Computed values

[PBE] Ge3SiO8 (Immm): volume = 9.3 Å³ per atom
[EAM (force field)] AuPd (R-3m), -1.5% biaxial strain parallel to (10-10): volume = 15.7 Å³ per atom